Calculated properties

Formula	Symmetry	System	Functional	HSE06 diffusion barrier for interstitial copper along the most favourable path [eV]
GaAlO3	R-3	ion: Cu, by: interstitial, directions: 1	HSE06 (on a learned potential's structures, which DFT didn't relax again where its forces were small, with any size correction from that potential's own relaxations, and in HSE06's lattice)	1.25